Relaxed structures from a DFT study of gaseous Ni(Me-amd)2; name: bis(N,N'-dimethylacetamidinato)nickel

They can include metastable forms and fragments. An ion may have rearranged or come apart. Learned potentials proposed many of the starting structures.

The neutral form of Ni(Me-amd)2 (8 C, 18 H, 4 N and 1 Ni atoms, singlet), relaxed in ωB97X-D3(BJ):
31
pbc="F F F"
Ni 0 0 0
C -2.895 -0.889 -0.75
N -1.541 -1.099 -0.299
C -1.243 -1.769 0.807
C -2.219 -2.571 1.624
N 0.027 -1.552 1.125
C 0.586 -1.892 2.41
H -3.492 -0.264 -0.058
H -2.875 -0.378 -1.723
H -3.434 -1.843 -0.895
H -1.709 -3.368 2.181
H -2.994 -3.018 0.987
H -2.718 -1.912 2.353
H 0.15 -1.307 3.243
H 0.457 -2.964 2.646
H 1.667 -1.693 2.397
C 2.896 0.889 0.75
N 1.541 1.099 0.299
C 1.243 1.769 -0.808
C 2.219 2.571 -1.624
N -0.027 1.552 -1.125
C -0.586 1.892 -2.411
H 3.492 0.264 0.057
H 3.435 1.842 0.895
H 2.876 0.378 1.723
H 2.718 1.913 -2.353
H 1.709 3.369 -2.181
H 2.993 3.019 -0.986
H -0.457 2.964 -2.646
H -0.151 1.307 -3.243
H -1.668 1.693 -2.397

The cation of Ni(Me-amd)2 (8 C, 18 H, 4 N and 1 Ni atoms, charge +1, doublet), relaxed in ωB97X-D3(BJ):
31
pbc="F F F"
Ni 0.05 -0.264 -0.023
C 1.115 -0.264 2.861
N 1.212 -0.413 1.425
C 2.224 0.007 0.669
C 3.546 0.528 1.134
N 1.814 -0.067 -0.595
C 2.478 0.562 -1.716
H 0.291 -0.887 3.234
H 0.929 0.781 3.163
H 2.037 -0.609 3.352
H 3.564 1.625 1.04
H 3.738 0.264 2.181
H 4.356 0.124 0.509
H 3.566 0.396 -1.665
H 2.297 1.651 -1.751
H 2.118 0.116 -2.653
C -1.111 0.163 -2.879
N -1.105 -0.069 -1.455
C -2.184 -0.245 -0.682
C -3.605 -0.238 -1.145
N -1.714 -0.421 0.551
C -2.466 -0.633 1.764
H -2.07 0.577 -3.223
H -0.918 -0.781 -3.415
H -0.307 0.867 -3.137
H -4.299 -0.492 -0.336
H -3.735 -0.964 -1.961
H -3.868 0.758 -1.534
H -3.542 -0.459 1.623
H -2.098 0.051 2.543
H -2.314 -1.665 2.119

The anion of Ni(Me-amd)2 (8 C, 18 H, 4 N and 1 Ni atoms, charge -1, doublet), relaxed in ωB97X-D3(BJ):
31
pbc="F F F"
Ni 0.014 0.006 0.026
C 3.182 1.168 -1.605
N 2.147 0.385 -0.985
C 2.26 -0.92 -0.864
C 3.466 -1.721 -1.336
N 1.226 -1.536 -0.299
C 1.207 -2.959 -0.111
H 3.384 0.898 -2.667
H 4.162 1.132 -1.077
H 2.874 2.228 -1.61
H 3.182 -2.371 -2.181
H 4.296 -1.08 -1.661
H 3.829 -2.381 -0.532
H 0.242 -3.242 0.339
H 2.001 -3.334 0.573
H 1.304 -3.54 -1.055
C -1.153 2.971 0.12
N -1.194 1.553 0.343
C -2.238 0.939 0.888
C -3.491 1.683 1.327
N -2.126 -0.367 1.023
C -3.204 -1.127 1.594
H -1.22 3.577 1.051
H -0.189 3.221 -0.35
H -1.947 3.344 -0.564
H -3.403 2.771 1.208
H -3.714 1.465 2.384
H -4.36 1.341 0.74
H -3.44 -0.86 2.65
H -2.932 -2.196 1.598
H -4.164 -1.049 1.033
